DFT results

Q: What does DFT (PBEsol) give for LaIrIn4 (#51)?
A: The formation enthalpy is -0.44 eV/atom.

Task: estimate the r2SCAN meta-GGA result for the (110) surface plane of rock-salt SrS (film thickness 4.2 Å).
Answer: surface energy per unit area 0.78 J/m²